Simulation summary

Task: estimate the r2SCAN+rVV10 result for Hf3CBi (Pm-3m).
Answer: total magnetic moment per atom 0.00 Bohr magnetons per atom